DFT results

When an ordered monolayer of the amine C10H6F17N (R-NH2 → RNH2*, R = 1H,1H,2H,2H-perfluorodecyl) on pristine (001) facet of monoclinic-phase HfO2 is calculated with r²SCAN+rVV10 on rev-vdW-DF2 geometries (remark: not checked against measurements; a small difference, which magnifies errors; at one density or more, includes a rearrangement of the surface), the differential reaction energy per molecule from 1.90 to 2.53 molecules/nm² (negative = favorable) is -3.4 eV and the differential reaction energy per molecule from 2.53 to 3.79 molecules/nm² (negative = favorable) is -2.1 eV.
When cyclo[C(CH3)CH2CH2CHCH] adsorbed on Sc/Si-terminated ScSi(010) (axes c < a < b) is calculated with optB88-vdW//rev-vdW-DF2 (remark: the same calculation in rev-vdW-DF2 missed its lab check; the program warned about an electronic state), the formation energy with CH4(g) and H2(g) as reference states is 4.43 eV.
We ran rev-vdW-DF2 on Si2H6 adsorbed on Si/Ti-terminated C54-TiSi2(131) (axes a < b < c) and found that its shortest Si-Ti distance (adsorbate Si, surface Ti) is 2.66 angstrom, its shortest silicon-silicon bond from adsorbate to surface is 2.90 angstrom, its shortest H-Ti distance (adsorbate H, surface Ti) is 1.86 angstrom, its longest Si-H bond length in the adsorbate is 1.70 angstrom and its Si–Si bond length in the adsorbate is 2.40 angstrom.
We ran HSE06 ΔSCF on r²SCAN+rVV10 geometries on a C atom (in C4H10Al; bonded to 3 H and C; one of 2 alike) of the adsorbed product of the step N-H* + AlEt3 → N-AlEt2* + C2H6 on β-Si3N4(0001) (6.0 NH2/nm², 6.0 NH/nm²) (adsorbed at a surface density of 0.67 × 10¹⁴ per cm²) (remark: its lab check passed, but had no case like this; the product may have lower forms) and found that its C 1s core ionization energy (relative to the vacuum level of the surface with no adsorbate, calibrated using one experimental peak) is 288.59 eV.
When PMe3 adsorbed on α-cristobalite SiO2(101) with 4.9 single silanols per nm² (coverage 0.61 per nm², intact) is calculated with rev-vdW-DF2//r²SCAN+rVV10 (remark: the same calculation in r2SCAN+rVV10 missed its lab check), the adsorption energy E_ads (negative = exothermic) is -0.65 eV.
When Pt in Fm-3m, No. 225 ((111)[11-2] shear loading, all other σ_ij = 0) is calculated with r2SCAN (remark: not checked against measurements; a lower, probably false magnetic state was set aside; so low a stress is rough, and there may be a later peak; run without spin, though a magnetic state lies lower at the highest stress; sensitive to the electronic smearing), the engineering shear strain γ_m corresponding to the stress maximum is 4.4 %.
When w-AlN with Zn at 12.5% of the metal sites and charge-balancing vacancies at 4.17% of the N sites (fully relaxed, single Al42Zn6N46 SQS) is calculated with LDA (remark: the same calculation in r2SCAN+rVV10 missed its lab check), the thickness-extensional coupling factor squared, k_t² is 7.9 %.
When the reaction SiH2F2 + H2O → SiHF2(OH) + H2 in aqueous solution (in pure water, 1 M undissociated molecules, continuum solvation only) is calculated with LC-ωPBE-D3(BJ)/SMD//B3LYP-D4 (remark: checked against only a few measurements), the ΔG_rxn at 25 °C is -92.0 kJ/mol.
We ran r2SCAN on a substitutional fluorine impurity (F_O) in an amorphous oxide of Ga and Zn in the atomic ratio 1:5 (charge -1, as a fluoride ion, with two electrons trapped near it, with F bonded to Ga at 1.99 Å, Zn at 2.04 Å) (remark: a learned potential made the glass; the ion has left its site, so it's more like an interstitial near a neutral vacancy) and found that its highest harmonic wavenumber of the defect with the host atoms frozen is 355 cm⁻¹ and its Bader effective charge of that F is -0.80 e.
We ran r2SCAN on V_O with added H near the a-HfO2/a-InGaZn4O7 interface (within non-crystalline InGaZn4O7, 0.1 Å from interface no. 2) (remark: one site in one model; a lower structure may be missing; the passivant doesn't stay bonded at the defect; includes a wider rearrangement of the stack; its depth differs with its charge; not checked against measurements) and found that its E_b(H) referenced to H interstitial 4.7 Å inside a-HfO2, bound > 0, E_F = E_V of a-InGaZn4O7 is -0.62 eV, its E_bind (> 0 if bound) relative to interstitial H 4.7 Å into amorphous HfO2, E_F at mid-gap (a-InGaZn4O7) is -0.62 eV and its E_bind (> 0 if bound) relative to interstitial H 4.7 Å into amorphous HfO2, E_F at CBM (a-InGaZn4O7) is -0.62 eV.
We ran PBE0-D3(BJ)//ωB97X-D3(BJ) on the gas-phase dissociation Al(O2CH) → Al + O2CH (remark: not checked against measurements) and found that its bond cleavage energy at 0 K is 5.15 eV.
We ran rev-vdW-DF2//r²SCAN+rVV10 on the reaction H(g) + H* → H2(g) (abstraction by a radical) at a surface N adatom on GaN(0001)-(2×2):H with N adatoms (cell cross-section 1.05 nm² parallel to the surface) (remark: not checked against measurements) and found that its pre-reaction adsorption energy, negative when bound is -0.06 eV, its reaction energy from separated reactants to separated products is 0.07 eV, its E_rxn with the gaseous product still adsorbed, relative to the separated reactants is 0.01 eV and its product desorption energy is 0.06 eV.
We ran transition-state theory on r²SCAN+rVV10 on the reaction [C5H14NSi]* + GaCl3 → Cl* + [C5H14NSi]GaCl2* at a full inhibitor layer of (dimethylamino)trimethylsilane (bound by SiMe3(NMe2) → SiC5H14N* + ½ H2; 2.0 per nm²) on bare Mo(110) (1.54 nm² cell, gas at 10 Pa) (remark: not checked against measurements; an upper limit; other bonds change too; with estimated vibrations) and found that its log10(net TOF / s⁻¹) at 150 °C, without competing reactions is 4.3, its log10(net TOF / s⁻¹) at 250 °C, without competing reactions is 4.2 and its log10(net TOF / s⁻¹) at 350 °C, without competing reactions is 4.2.
We ran r²SCAN ΔSCF on the C-In pair (C_i–In_Si) in diamond cubic Si (charge -1, atom: C with 3 Si at 1.76 to 1.78 Å, part of the defect) (remark: such values missed their lab check; one k-point can split like atoms by about 0.3 eV) and found that its C 1s core-level binding energy shift relative to substitutional C on the Si site in charge state 0 is -2.92 eV, its initial-state term of ΔE_B(C 1s) (reference: C on the Si site, defect charge 0) is -2.90 eV and its core-hole screening contribution to the C 1s binding-energy shift with respect to substitutional C_Si with charge 0 is -0.02 eV.
We ran harmonic transition-state theory on r²SCAN+rVV10//rev-vdW-DF2 on EtCp–SiCl bond cleavage in adsorbed cyclo[C(CH2CH3)(SiCl)CHCHCHCH] on Si-terminated NiSi2(111) (both fragments adsorbed) (remark: the same calculation in rev-vdW-DF2 missed its lab check on barriers; no saddle, as the path falls straight to the products) and found that its log10 k_f(200 °C) in s⁻¹ is 8.7, its log10 k_f(300 °C) in s⁻¹ is 9.6, its log10 k_f(400 °C) in s⁻¹ is 10.3 and its common logarithm of the rate constant of the back reaction in s⁻¹ per site, at 300 °C and unit coverages is 10.2.
When SiCl2 on Ir(111) is calculated with rev-vdW-DF2, the shortest Cl-Ir distance (adsorbate Cl, surface Ir) is 2.55 angstrom, the shortest Si-Ir distance (adsorbate Si, surface Ir) is 2.32 angstrom and the longest Cl-Si bond length in the adsorbate is 2.19 angstrom.
When a Si-on-N substitution (Si_N) in h-BN in P63/mmc, No. 194 is calculated with DD-RSH-CAM (remark: this method missed its lab check on levels), the zero-phonon line for electron capture in charge state 0 is 3.03 eV, the structural relaxation energy after a defect of charge 0 captures an electron is 0.66 eV, the mean energy of the phonons coupled to electron capture by a center of charge 0 is 101 meV, the Huang–Rhys factor S (lower bound, electron capture, q = 0) is 6.5, the classical nonradiative multiphonon (NMP) barrier for electron capture in charge state 0 is 2.13 eV and the emission maximum assuming radiative electron capture by a center of charge 0 is 2.37 eV.
When NH2 on Ru(0001) is calculated with rev-vdW-DF2 (remark: this method missed its lab check), the formation energy with NH3(g) and H2(g) as reference states is -0.75 eV.
When gaseous Zn(vinyl)Cl is calculated with PBE0-D3(BJ), the interatomic distance between the central zinc atom and the carbon atom of the ligand is 1.896 angstrom, the interatomic distance between the central zinc atom and the chlorine atom of the ligand is 2.085 angstrom, the IAO net atomic charge on the central zinc atom is 1.24 e and the Bader partial charge on the Zn centre is 0.95 e.
We ran DD-PBE0 on V_O defect in amorphous In-Zn oxide, In/Zn = 1/3 (simulation cell of 153 atoms, sample ID 4) (remark: a learned potential made the glass; not checked against measurements) and found that its effective long-range hopping barrier with the deepest site as energy zero, charge +2 is 1.20 eV.
When single Ti atom on freestanding 1H-WS2 monolayer with one S vacancy in the top S layer is calculated with r²SCAN+rVV10 (remark: not checked against measurements), the E_b(top→bottom) through the sheet, referenced to the landing site is 4.94 eV and the permeation barrier through the sheet from the lower side, relative to the adsorption site where the atom lands is 2.59 eV.
When the second intermediate in the aqueous cleavage of the Si-N bond of Si(NH2)2F-NHSiH3 (a cluster model of silicon nitride) by water (helped by NH3) (3 further explicit waters, etchant at 1 mol/L, associative path; at this point: adduct) is calculated with B3LYP-D4/C-PCM, the Si-N bond distance (bond to the leaving group) is 1.738 angstrom, the new-bond length d(Si–O) is 1.670 angstrom and the angle θ between the newly formed bond and the bond to the leaving group (LG) is 119 °.
We ran CCSD(T)//ωB97X-D3(BJ) on the gas-phase dissociative ionization e⁻ + HfEtCl2 → HfEtCl⁺ (rearranged) + Cl + 2 e⁻ (remark: not checked against measurements) and found that its thermochemical threshold E_th(0 K) is 11.81 eV.
When the gas-phase dissociation TaCl2(OMe) → TaCl(OMe) + Cl is calculated with ωB97M-V//ωB97X-D3(BJ) (remark: not checked against measurements; spin-contaminated; a ground state's spin is unsure), the bond cleavage energy at 0 K is 4.70 eV.